Simulation summary

the (100) PuOBr surface [P4/nmm] (10.1 Å thick) was studied in HSEsol (remark: doubtful), where its calculated bandgap energy equals 2.40 eV.

Within DFT (PBEsol), Rb2OsF6 [Fm-3m] (remark: without LO-TO splitting) is found to have a highest optical phonon frequency at Γ of 603 1/cm.

Rb$_2$LiRhBr$_6$ [P-3m1] was studied in HISS, where its calculated bandgap energy equals 3.69 eV.

HfZr2S3Se3 [Cm] was studied in HSE06+D3(BJ), where its calculated bandgap energy equals 1.33 eV.

Within DFT (r2SCAN), a neutral Te$_{\mathrm{Sn}}$ center in La$_4$SnPTe$_2$ [P2/m] (32-atom host supercell, chemical potentials taken from the elemental phases) is found to have an energy of formation of -1.87 eV.

Within DFT (r2SCAN), the (11-20) surface of Cr4AlGeC2 [P-6m2] (5.7 Å film) is found to have an electronic DOS in a window of about ±0.2 eV centered on the Fermi energy of 0.430 states/eV per atom and a degree of spin polarisation around E$_F$ of -2.13 %.

Within PET-OMat-S (machine-learned potential), Ru$_4$AuAl$_5$ [P4/mmm] is found to have a heat of formation of -0.62 eV per atom.

Within HISS, a (11-20) film of KCuTe (about 11 Å thick (on the ordered crystal's own axes), with Rb for the outermost K) is found to have a calculated bandgap energy of 2.47 eV.